Simulation summary

zinc blende AlAs [F-43m, no. 216], Al vacancy (V_Al), spin-polarized, total moment 2 μB at charge state +1 and 3 μB at charge state 0, not the lowest-energy structure but a metastable one at charge state +1 by DD-r2SCAN (remark: the same atoms are lower as another defect; may be a broken-symmetry spin state; the spin is unsure; such values missed their lab check) → Franck–Condon relaxation energy in charge state +1 after a vertical transition from charge state 0 0.20 eV, HR factor, q = +1, starting at the q = 0 geometry 16, effective phonon energy at charge +1, +1/0 configuration coordinate 11 meV, Franck–Condon relaxation energy in charge state 0 after a vertical transition from charge state +1 0.22 eV, HR factor, q = 0, starting at the q = +1 geometry 17, effective phonon energy at charge 0, +1/0 configuration coordinate 11 meV
β-Si3N4, interstitial Ta atom (Ta_i), spin-polarized, total moment 0 μB at charge state -1 and 1 μB at charge state -2, not the lowest-energy structure but a metastable one at charge state -1 by r2SCAN (remark: one charge is never the lowest (negative U); a lower electronic state was found; the same atoms are lower as another defect; such values missed their lab check) → Franck–Condon relaxation energy in charge state -1 after a vertical transition from charge state -2 0.55 eV, HR factor, q = -1, starting at the q = -2 geometry 9.4, effective phonon energy at charge -1, -1/-2 configuration coordinate 44 meV, Franck–Condon relaxation energy in charge state -2 after a vertical transition from charge state -1 0.55 eV, HR factor, q = -2, starting at the q = -1 geometry 9.0, effective phonon energy at charge -2, -1/-2 configuration coordinate 47 meV
zinc blende GaP [F-43m, no. 216], P interstitial (P_i), spin-polarized, total moment 1 μB at charge state 0 and 0 μB at charge state -1 by r2SCAN (remark: such values missed their lab check) → Franck–Condon relaxation energy in charge state 0 after a vertical transition from charge state -1 0.26 eV, HR factor, q = 0, starting at the q = -1 geometry 21, effective phonon energy at charge 0, 0/-1 configuration coordinate 12 meV, Franck–Condon relaxation energy in charge state -1 after a vertical transition from charge state 0 0.27 eV, HR factor, q = -1, starting at the q = 0 geometry 16, effective phonon energy at charge -1, 0/-1 configuration coordinate 16 meV
wurtzite GaN [P6_3mc, no. 186], vacancy–S complex (V_Ga–S_N), spin-polarized, total moment 2 μB at charge state 0 and 1 μB at charge state -1 by HSE06 (remark: such values missed their lab check) → Franck–Condon relaxation energy in charge state 0 after a vertical transition from charge state -1 0.58 eV, HR factor, q = 0, starting at the q = -1 geometry 13, effective phonon energy at charge 0, 0/-1 configuration coordinate 37 meV, Franck–Condon relaxation energy in charge state -1 after a vertical transition from charge state 0 0.63 eV, HR factor, q = -1, starting at the q = 0 geometry 14, effective phonon energy at charge -1, 0/-1 configuration coordinate 40 meV
tetragonal rutile SnO2, C atom occupying an O lattice site (C_O), spin-polarized, total moment 1 μB at charge state +5 and 0 μB at charge state +4, not the lowest-energy structure but a metastable one at charge state +5 by HSE06 (remark: it has rearranged away from the named sites; one charge is never the lowest (negative U); the same atoms are lower as another defect; a lower electronic state was found; an unsure charge correction; such values missed their lab check) → Franck–Condon relaxation energy in charge state +5 after a vertical transition from charge state +4 1.74 eV, HR factor, q = +5, starting at the q = +4 geometry 67, effective phonon energy at charge +5, +5/+4 configuration coordinate 23 meV, Franck–Condon relaxation energy in charge state +4 after a vertical transition from charge state +5 1.30 eV, HR factor, q = +4, starting at the q = +5 geometry 37, effective phonon energy at charge +4, +5/+4 configuration coordinate 31 meV
diamond cubic Si, Li–Au complex (Li_i–Au_Si), spin-polarized, total moment 2 μB at charge state 0 and 1 μB at charge state -1 by DD-r2SCAN (remark: the spin is unsure; such values missed their lab check) → Franck–Condon relaxation energy in charge state 0 after a vertical transition from charge state -1 0.10 eV, HR factor, q = 0, starting at the q = -1 geometry 6.0, effective phonon energy at charge 0, 0/-1 configuration coordinate 17 meV, Franck–Condon relaxation energy in charge state -1 after a vertical transition from charge state 0 0.10 eV, HR factor, q = -1, starting at the q = 0 geometry 5.7, effective phonon energy at charge -1, 0/-1 configuration coordinate 18 meV
InGaZnO4 (indium gallium zinc oxide) [P2/m, no. 10], vacancy–Ga complex (V_Zn–Ga_Zn), ordered cations, spin moment of 1 μB in the 0 charge state and 0 μB in the -1 charge state by HISS (remark: one charge is never the lowest (negative U); such values missed their lab check) → Franck–Condon relaxation energy in charge state 0 after a vertical transition from charge state -1 1.19 eV, HR factor, q = 0, starting at the q = -1 geometry 35, effective phonon energy at charge 0, 0/-1 configuration coordinate 30 meV, Franck–Condon relaxation energy in charge state -1 after a vertical transition from charge state 0 1.32 eV, HR factor, q = -1, starting at the q = 0 geometry 34, effective phonon energy at charge -1, 0/-1 configuration coordinate 35 meV
4H-SiC [P6_3mc, no. 186], Mg–B complex (Mg_Si–B_C), on the hexagonal site of Si and the quasi-cubic site of C, magnetic moment 2 μB at charge +1 and 1 μB at charge 0, metastable configuration at charge +1 by r2SCAN (remark: one charge is never the lowest (negative U); such values missed their lab check) → Franck–Condon relaxation energy in charge state +1 after a vertical transition from charge state 0 0.19 eV, HR factor, q = +1, starting at the q = 0 geometry 2.7, effective phonon energy at charge +1, +1/0 configuration coordinate 51 meV, Franck–Condon relaxation energy in charge state 0 after a vertical transition from charge state +1 0.22 eV, HR factor, q = 0, starting at the q = +1 geometry 3.0, effective phonon energy at charge 0, +1/0 configuration coordinate 60 meV
A-type La2O3, Si atom occupying a La lattice site (Si_La), spin-polarized, total moment 0 μB at charge state +1 and 1 μB at charge state 0 by HISS (remark: one charge is never the lowest (negative U); depends on the cell's size; such values missed their lab check) → Franck–Condon relaxation energy in charge state +1 after a vertical transition from charge state 0 1.13 eV, HR factor, q = +1, starting at the q = 0 geometry 36, effective phonon energy at charge +1, +1/0 configuration coordinate 26 meV, effective phonon energy at charge 0, +1/0 configuration coordinate 26 meV
beta-Ga2O3 [C2/m, no. 12], vacancy–Al complex (V_O–Al_Ga), mean bond lengths 2.00 Å to the 6 O neighbours of the Ga site and 2.01 Å to the 4 Ga neighbours of the O site, net magnetization 0 μB at charge +2 and 1 μB at charge +1, metastable configuration of charge +1 by HSE06 (remark: one charge is never the lowest (negative U); it has rearranged away from the named sites; the pair isn't bound at some charges; from an extrapolated curve; such values missed their lab check) → Franck–Condon relaxation energy in charge state +1 after a vertical transition from charge state +2 0.89 eV, HR factor, q = +1, starting at the q = +2 geometry 31
rhombohedral LaAlO3 [R-3c], N on O's site, net spin 0 μB at charge +3 and 1 μB at charge +2, in a metastable form at charge +2 by HSE06 (remark: it has rearranged away from the named sites; one charge is never the lowest (negative U); from an extrapolated curve; such values missed their lab check) → Franck–Condon relaxation energy in charge state +2 after a vertical transition from charge state +3 1.23 eV, HR factor, q = +2, starting at the q = +3 geometry 35
HfO2 (hafnium oxide) [Pca2_1, no. 29], C atom occupying an O lattice site (C_O), O site surrounded by 4 Hf atoms averaging 2.18 Å away, m_tot(q = +6) = 0 μB, m_tot(q = +5) = 1 μB, q = +6 not in its ground-state configuration by r2SCAN (remark: it has rearranged away from the named sites; one charge is never the lowest (negative U); an unsure charge correction; a lower structure may be missing; such values missed their lab check) → Franck–Condon relaxation energy in charge state +6 after a vertical transition from charge state +5 1.91 eV, HR factor, q = +6, starting at the q = +5 geometry 46, effective phonon energy at charge +6, +6/+5 configuration coordinate 38 meV, Franck–Condon relaxation energy in charge state +5 after a vertical transition from charge state +6 1.93 eV, HR factor, q = +5, starting at the q = +6 geometry 39, effective phonon energy at charge +5, +6/+5 configuration coordinate 46 meV
MgO (magnesium oxide) [Fm-3m, no. 225], Co atom occupying a Mg lattice site (Co_Mg), spin-polarized, total moment 2 μB at charge state +1 and 3 μB at charge state 0, not the lowest-energy structure but a metastable one at charge state +1 by HISS (remark: a lower electronic state was found; such values missed their lab check) → Franck–Condon relaxation energy in charge state +1 after a vertical transition from charge state 0 1.47 eV, HR factor, q = +1, starting at the q = 0 geometry 21, effective phonon energy at charge +1, +1/0 configuration coordinate 63 meV, Franck–Condon relaxation energy in charge state 0 after a vertical transition from charge state +1 1.75 eV, HR factor, q = 0, starting at the q = +1 geometry 26, effective phonon energy at charge 0, +1/0 configuration coordinate 64 meV
wurtzite AlN [P63mc], Os on Al's site, net spin 1 μB at charge +2 and 0 μB at charge +1 by HISS (remark: such values missed their lab check) → Franck–Condon relaxation energy in charge state +2 after a vertical transition from charge state +1 0.72 eV, HR factor, q = +2, starting at the q = +1 geometry 14, effective phonon energy at charge +2, +2/+1 configuration coordinate 44 meV, Franck–Condon relaxation energy in charge state +1 after a vertical transition from charge state +2 0.74 eV, HR factor, q = +1, starting at the q = +2 geometry 14, effective phonon energy at charge +1, +2/+1 configuration coordinate 45 meV
cubic boron arsenide [F-43m], Cu incorporated on the B sublattice, spin state with total moment 1 μB for defect charge -1 and 0 μB for defect charge -2 by DD-r2SCAN (remark: such values missed their lab check) → Franck–Condon relaxation energy in charge state -1 after a vertical transition from charge state -2 0.10 eV, HR factor, q = -1, starting at the q = -2 geometry 4.4, effective phonon energy at charge -1, -1/-2 configuration coordinate 24 meV, Franck–Condon relaxation energy in charge state -2 after a vertical transition from charge state -1 0.10 eV, HR factor, q = -2, starting at the q = -1 geometry 4.4, effective phonon energy at charge -2, -1/-2 configuration coordinate 24 meV
HfZrO4 (hafnium zirconium oxide) [Pc, no. 7], La atom occupying a Zr lattice site (La_Zr), spin-polarized, total moment 1 μB at charge state 0 and 0 μB at charge state -1 by DD-r2SCAN (remark: the same atoms are lower as another defect; from an extrapolated curve; such values missed their lab check) → Franck–Condon relaxation energy in charge state 0 after a vertical transition from charge state -1 1.18 eV, HR factor, q = 0, starting at the q = -1 geometry 30
alpha-quartz SiO2 [P3221], C on O's site next to P on Si's site, net spin 1 μB at charge +2 and 2 μB at charge +1, in a metastable form at charge +1 by HSE06 (remark: one charge is never the lowest (negative U); it has rearranged away from the named sites; a lower electronic state was found; the pair isn't bound at some charges; such values missed their lab check) → Franck–Condon relaxation energy in charge state +2 after a vertical transition from charge state +1 2.01 eV, Franck–Condon relaxation energy in charge state +1 after a vertical transition from charge state +2 2.92 eV
rutile TiO2 [P42/mnm], Au on Ti's site, net spin 1 μB at charge 0 and 0 μB at charge -1, in a metastable form at charge 0 and -1 by DD-r2SCAN (remark: one charge is never the lowest (negative U); depends on the cell's size; a lower state was found; such values missed their lab check) → Franck–Condon relaxation energy in charge state 0 after a vertical transition from charge state -1 1.04 eV, HR factor, q = 0, starting at the q = -1 geometry 24, effective phonon energy at charge 0, 0/-1 configuration coordinate 36 meV, Franck–Condon relaxation energy in charge state -1 after a vertical transition from charge state 0 1.05 eV, HR factor, q = -1, starting at the q = 0 geometry 25, effective phonon energy at charge -1, 0/-1 configuration coordinate 35 meV
m-ZrO2, Fe atom occupying a Zr lattice site (Fe_Zr), spin-polarized, total moment 5 μB at charge state -1 and 4 μB at charge state -2 by HSE06 (remark: such values missed their lab check) → Franck–Condon relaxation energy in charge state -1 after a vertical transition from charge state -2 0.94 eV, HR factor, q = -1, starting at the q = -2 geometry 16, effective phonon energy at charge -1, -1/-2 configuration coordinate 51 meV, Franck–Condon relaxation energy in charge state -2 after a vertical transition from charge state -1 0.93 eV, HR factor, q = -2, starting at the q = -1 geometry 17, effective phonon energy at charge -2, -1/-2 configuration coordinate 49 meV
alpha-Al2O3 [R-3c, no. 167], interstitial Ta atom (Ta_i), spin-polarized, total moment 1 μB at charge state +4 and 0 μB at charge state +3 by DD-r2SCAN (remark: the same atoms are lower as another defect; a lower electronic state was found; an unsure charge correction; such values missed their lab check) → Franck–Condon relaxation energy in charge state +4 after a vertical transition from charge state +3 1.55 eV, Franck–Condon relaxation energy in charge state +3 after a vertical transition from charge state +4 2.57 eV
bixbyite In2O3, Se atom occupying an O lattice site (Se_O), spin-polarized, total moment 0 μB at charge state +2 and 1 μB at charge state +1 by DD-r2SCAN (remark: one charge is never the lowest (negative U); from an extrapolated curve; such values missed their lab check) → Franck–Condon relaxation energy in charge state +1 after a vertical transition from charge state +2 1.60 eV, HR factor, q = +1, starting at the q = +2 geometry 67
cubic GaAs, interstitial Fe atom (Fe_i), spin-polarized, total moment 4 μB at charge state +2 and 3 μB at charge state +1, not the lowest-energy structure but a metastable one at charge state +2 by HISS (remark: such values missed their lab check) → Franck–Condon relaxation energy in charge state +2 after a vertical transition from charge state +1 0.13 eV, HR factor, q = +2, starting at the q = +1 geometry 7.1, effective phonon energy at charge +2, +2/+1 configuration coordinate 17 meV, Franck–Condon relaxation energy in charge state +1 after a vertical transition from charge state +2 0.14 eV, HR factor, q = +1, starting at the q = +2 geometry 7.1, effective phonon energy at charge +1, +2/+1 configuration coordinate 18 meV
sinoite (Si2N2O), Ti atom occupying a Si lattice site (Ti_Si), spin-polarized, total moment 2 μB at charge state -2 and 1 μB at charge state -3, not the lowest-energy structure but a metastable one at charge state -2 by HISS (remark: one charge is never the lowest (negative U); such values missed their lab check) → Franck–Condon relaxation energy in charge state -2 after a vertical transition from charge state -3 1.22 eV, HR factor, q = -2, starting at the q = -3 geometry 21, effective phonon energy at charge -2, -2/-3 configuration coordinate 52 meV, Franck–Condon relaxation energy in charge state -3 after a vertical transition from charge state -2 1.37 eV, HR factor, q = -3, starting at the q = -2 geometry 21, effective phonon energy at charge -3, -2/-3 configuration coordinate 60 meV
HfSiO4 [I41/amd], Fe on Hf's site, net spin 7 μB at charge +1 and 6 μB at charge 0, in a metastable form at charge +1 by DD-r2SCAN (remark: the spin is unsure; from an extrapolated curve; such values missed their lab check) → Franck–Condon relaxation energy in charge state +1 after a vertical transition from charge state 0 1.24 eV, HR factor, q = +1, starting at the q = 0 geometry 35